gaseous BeMe, name: methylberyllium | r²SCAN-D4//ωB97X-D3(BJ) (remark: not checked against measurements) | vertical IE: 7.94 eV | ionization energy (adiabatic): 7.93 eV | EA_vert: 0.37 eV | adiabatic EA: 0.41 eV | VDE (anion): 0.41 eV
gaseous Zr(NH2)3(NMe2), name: triamido(dimethylamido)zirconium | B2GP-PLYP-D3(BJ)//ωB97X-D3(BJ) (remark: not checked against measurements) | vertical IE: 8.03 eV | ionization energy (adiabatic): 7.11 eV